[r2SCAN+rVV10] Pca2_1 HfO2 (001) slab in vacuum (3 cation layers), polar axis c, with 2 H2O taken up on each face and 1 × (H⁺ taken off on the positive face and H⁺ added on the negative face) per 26 Å² cell (remark: not checked against measurements): ⟨M–O⟩ bond length of 3-coordinated O at the negative polar (P⁻) termination = 2.09 Å, mean atoms-in-molecules (AIM) charge per O atom bonded to 3 cations at the negative (P−) polar face = -1.31 e, ⟨M–O⟩ bond length of 4-coordinated O at the negative polar (P⁻) termination = 2.18 Å, mean atoms-in-molecules (AIM) charge per O atom bonded to 4 cations at the negative (P−) polar face = -1.34 e, d_avg(OH–cation) for 1-coordinate OH at the negative polar surface = 2.14 Å, mean Bader charge of OH ligands bound to 1 cation on the face at the negative end of the polarization = -0.69 e
[r2SCAN+rVV10] Pca2_1 Hf0.5Zr0.5O2 (011) slab in vacuum (12 cation layers), polar axis c, Hf and Zr in alternate planes, bare, faces named by its polarization as cut (remark: not checked against measurements; the film left that phase as it relaxed, and what it became depends on the search): ⟨M–O⟩ bond length of 3-coordinated O at the negative polar (P⁻) termination = 2.15 Å, mean atoms-in-molecules (AIM) charge per O atom bonded to 3 cations at the negative (P−) polar face = -1.31 e
[r2SCAN+rVV10] Pca2_1 ZrO2 (011) slab in vacuum (8 cation layers), polar axis c, with 2 H2O taken up on each face and 1 × (H⁺ taken off on the positive face and H⁺ added on the negative face) per 38 Å² cell (remark: not checked against measurements): mean M–(μ_3-O) bond distance on the face with positive bound charge = 2.11 Å, average Bader charge of 3-fold coordinated O on the positive polar surface = -1.31 e, average cation–OH bond length for 1-fold coordinated OH on the positive polar surface = 1.96 Å, mean Bader charge on OH bonded to 1 cation at the positive polar face = -0.64 e, average M–(μ_2-OH) bond length at the P+ surface = 2.19 Å, mean q_Bader of OH bound to 2 cations (P+ surface) = -0.71 e